Calculated properties

We ran HSEsol on La2VPt3Si4 in P-4m2 and found that its electronic density of states near the Fermi level (within about 0.4 eV) is 0.348 states/eV per atom, its spin polarization P close to the Fermi level is -4.74 % and its maximum site-projected spin moment is 2.318 μB.

We ran r2SCAN+rVV10+SOC on Pt5Se9Te in Cm and found that its electronic density of states near the Fermi level (within about 0.4 eV) is 0.262 states/eV per atom.

We ran HISS on HfZrTi6Mn4 in I4/mmm and found that its electronic density of states near the Fermi level (within about 0.4 eV) is 0.555 states/eV per atom and its energy of mixing ΔE_mix (reference states: ZrTi3Mn2 and HfTi3Mn2, both in space group P4/mmm) is 0.019 meV atom⁻¹.

We ran N12 on purple plague (AuAl2) and found that its electronic density of states near the Fermi level (within about 0.4 eV) is 0.288 states/eV per atom.

We ran SOGGA on Zr at the Y position (ZrY) in YSc2AlC in P4/mmm (substituted fraction x = 1/8) (remark: doubtful: the average over energy may be far from the value at the Fermi level itself, and can even change the other way) and found that its electronic density of states near the Fermi level (within about 0.4 eV) is 0.376 states/eV per atom.

We ran SG4 on Cl substituting for Te (5-fold site) in Sc3Te4 in Cmmm (1 in 16) and found that its electronic density of states near the Fermi level (within about 0.4 eV) is 0.452 states/eV per atom.

We ran SOGGA on La2Pt4Ga3Al in P-4m2 and found that its electronic density of states near the Fermi level (within about 0.4 eV) is 0.675 states/eV per atom.

When ZrRhGa in P-62m is calculated with MN15-L (remark: doubtful: the cell's symmetry or starting geometry may have kept it from a lower structure), the electronic density of states near the Fermi level (within about 0.4 eV) is 0.574 states/eV per atom.

We ran r²SCAN on Ru at the Co position (RuCo) in FeCoSi in P-62m (substituted fraction x = 1/9) and found that its electronic density of states near the Fermi level (within about 0.4 eV) is 0.527 states/eV per atom, its spin polarization P close to the Fermi level is -57.05 %, its net spin magnetic moment per cell is 28.6 μB and its maximum site-projected spin moment is 2.810 μB.

We ran DFT-LDA on Cl at the Te position (ClTe) in CoTe in P4/nmm (substituted fraction x = 1/16) and found that its electronic density of states near the Fermi level (within about 0.4 eV) is 1.032 states/eV per atom.

We ran r2SCAN+SOC on Au at the Ag position (AuAg) in AgCu6 in I4/mmm (substituted fraction x = 1/5) and found that its electronic density of states near the Fermi level (within about 0.4 eV) is 0.282 states/eV per atom.

We ran HSE on Ba4GaGe7 in P-6m2 and found that its electronic density of states near the Fermi level (within about 0.4 eV) is 0.459 states/eV per atom and its largest normal-mode wavenumber at the simulation cell's Brillouin-zone center is 221.7 1/cm.

When TaMoS3Te in Imm2 is calculated with r²SCAN, the electronic density of states near the Fermi level (within about 0.4 eV) is 0.304 states/eV per atom.

We ran HSE on Ni6Pd2Sn3Sb in Pmm2 and found that its electronic density of states near the Fermi level (within about 0.4 eV) is 0.432 states/eV per atom.

When Pb at a substitutional site (PbAl) in Al in I4/mmm (substituted fraction x = 1/36) is calculated with GGA-PBEsol, the electronic density of states near the Fermi level (within about 0.4 eV) is 0.427 states/eV per atom.

When Fe2Co3Pd2 in C2/m is calculated with HISS (remark: doubtful: it relaxed to a cell whose proportions differ from the given one's by over 8%), the electronic density of states near the Fermi level (within about 0.4 eV) is 0.279 states/eV per atom, the spin polarization P close to the Fermi level is -23.55 % and the maximum site-projected spin moment is 3.429 μB.

When Ti2W2AlC3 in P6_3mc is calculated with AM05, the electronic density of states near the Fermi level (within about 0.4 eV) is 0.283 states/eV per atom.

When a neutral O interstitial in Cu5ZnO8 in F-43m (28-atom cell) is calculated with GGA-PBEsol, the electronic density of states near the Fermi level (within about 0.4 eV) is 0.690 states/eV per atom, the spin polarization P close to the Fermi level is 13.21 %, the net spin magnetic moment per cell is 7.757 μB and the maximum site-projected spin moment is 0.728 μB.

When Sc2Fe3Ir in R-3m is calculated with HSE, the electronic density of states near the Fermi level (within about 0.4 eV) is 0.293 states/eV per atom, the spin polarization P close to the Fermi level is -6.20 % and the maximum site-projected spin moment is 3.071 μB.

We ran vdW-DF-C09 on Ag at the In position (AgIn) (5-fold site) in SrMgIn3 in I-4m2 (substituted fraction x = 1/15) and found that its electronic density of states near the Fermi level (within about 0.4 eV) is 0.329 states/eV per atom.

We ran TM on the neutral Al vacancy (VAl) in Pt5AlSn in P4/mmm (28-site supercell) and found that its electronic density of states near the Fermi level (within about 0.4 eV) is 0.683 states/eV per atom.

We ran DFT-LDA on Ti3Pd5 in P4/mmm and found that its electronic density of states near the Fermi level (within about 0.4 eV) is 0.820 states/eV per atom.

When the neutral Ga vacancy (VGa) (6-fold site) in YPtGa4 in P2_1/m (24-site supercell) is calculated with HSE, the electronic density of states near the Fermi level (within about 0.4 eV) is 0.253 states/eV per atom.

We ran HSE on Cd at the Ga position (CdGa) in InGaSn2 in P4/mmm (substituted fraction x = 1/8) (remark: doubtful: the cells may differ in a second way, such as a distortion that only some of them made, so their differences needn't come from the stated change) and found that its electronic density of states near the Fermi level (within about 0.4 eV) is 0.428 states/eV per atom.

We ran r2SCAN+D3(BJ) on a neutral Cu vacancy (14-fold site) in Cu3ZnAl2 in Imma (24-atom cell) and found that its electronic density of states near the Fermi level (within about 0.4 eV) is 0.180 states/eV per atom.

When the neutral Se vacancy (VSe) (site 4 of 5) in Ti3Se5 in P-1 (32-site supercell) is calculated with HISS, the electronic density of states near the Fermi level (within about 0.4 eV) is 0.373 states/eV per atom.

We ran r2SCAN+D3(BJ) on TaCr2S6 in P-31m and found that its electronic density of states near the Fermi level (within about 0.4 eV) is 0.378 states/eV per atom, its spin polarization P close to the Fermi level is 75.43 % and its maximum site-projected spin moment is 2.822 μB.

We ran HSE on Mn4AuSiC2 in P-6m2 and found that its electronic density of states near the Fermi level (within about 0.4 eV) is 0.269 states/eV per atom, its spin polarization P close to the Fermi level is -4.05 % and its maximum site-projected spin moment is 3.089 μB.

When O at the N position (ON) (site 4 of 4) in TaNb2N3 in P-3m1 (substituted fraction x = 1/24) is calculated with r²SCAN, the electronic density of states near the Fermi level (within about 0.4 eV) is 0.156 states/eV per atom.

We ran GGA-PBEsol on Pd at the Ag position (PdAg) in Ca2AgSi3 in Fmmm (substituted fraction x = 1/4) and found that its electronic density of states near the Fermi level (within about 0.4 eV) is 0.265 states/eV per atom.

We ran BEEF-vdW on Cu2Cr3TaS8 in R-3m (remark: not the ground state) and found that its electronic density of states near the Fermi level (within about 0.4 eV) is 0.231 states/eV per atom, its spin polarization P close to the Fermi level is 44.39 % and its maximum site-projected spin moment is 2.872 μB.

When Si at the Ga position (SiGa) in Ta5Ga2C3 in R-3m (substituted fraction x = 1/8) is calculated with r2SCAN+SOC, the electronic density of states near the Fermi level (within about 0.4 eV) is 0.276 states/eV per atom.